Computed values

With one-shot HSE06 on r2SCAN+rVV10 orbitals and geometries, we obtain for a free-standing (101) film of 8 cation layers cut from polar orthorhombic (Pca21) HfO2 (polar axis c, with 1 H2O taken up on each face per 36 Å² cell) (remark: not checked against measurements; it may have no barrier to the lower form; sensitive to the arrangement of H; only metastable; the k-mesh can miss a band edge) an ionization potential E_vac − E_VBM at the positively polarized surface of 5.63 eV, an ionisation potential at the negatively polarised face of 7.90 eV, an electron affinity (EA) on the face with positive polarisation charge of 1.26 eV, a P− surface electron affinity of 3.53 eV and a calculated band gap (counting any surface states) of 4.37 eV.
With HSE06 on r2SCAN+rVV10 geometries, we obtain for a free-standing (100) film of 6 cation layers cut from brookite (Pbca) TiO2 (indexed on a 9.2 × 5.4 × 5.1 Å cell, with 1 H2O taken up on each face per 28 Å² cell) (remark: not checked against measurements; sensitive to the arrangement of H; the k-mesh can miss a band edge) a VBM depth below the mean vacuum level of the two faces of 8.25 eV, an EA (average of both surfaces) of 4.39 eV and a calculated band gap (counting any surface states) of 3.86 eV.
With r2SCAN+rVV10, we obtain for a vacuum-separated ZrO2 (100) slab containing 7 cation layers and constructed from the monoclinic structure (space group P21/c) (bare surfaces) (remark: the same calculation in HSE06 missed its lab check; the k-mesh can miss a band edge) a bulk-based ionization potential (IP) of the surface with higher E_vac of 7.78 eV and an E_vac − E_VBM(bulk) on the side with the lower vacuum level of 7.49 eV.
With one-shot HSE06 on r2SCAN+rVV10 orbitals and geometries, we obtain for an isolated slab with 5 metal-atom layers built from bulk non-polar Pbcn Hf0.5Zr0.5O2 in the (111) orientation ((hkl) in the 4.9 × 5.7 × 5.2 Å cell setting, Hf/Zr ordered in alternate planes, in-plane εxx = εyy = +1.5%, no adsorbates) (remark: not checked against measurements; the k-mesh can miss a band edge) an ionization energy of the surface with the higher vacuum level of 7.69 eV, an E_vac − E_VBM at the surface with the lower E_vac of 7.58 eV, an electron affinity Eea of the termination with the higher vacuum energy of 2.26 eV, an E_vac − E_CBM on the side where the vacuum level is lower of 2.14 eV and a calculated band gap (counting any surface states) of 5.43 eV.